{"formula": "NaBF4", "sg": "P3121", "xc": "TASK", "theoretical direct–fundamental bandgap difference (TASK) [eV]": 0.17}
{"formula": "RaBaPbO4", "sg": "P4/mmm", "xc": "TASK", "theoretical direct–fundamental bandgap difference (TASK) [eV]": 0.50}
{"formula": "Ag5Re3O12", "sg": "P321", "xc": "TASK", "theoretical direct–fundamental bandgap difference (TASK) [eV]": 0.49}
{"formula": "CaYAlO4", "sg": "P4/nmm", "xc": "TASK", "theoretical direct–fundamental bandgap difference (TASK) [eV]": 0.39}